First-principles data

Q: What does r2SCAN give for Th2N2Te [I4/mmm]?
A: The ΔEf is -2.08 eV/atom.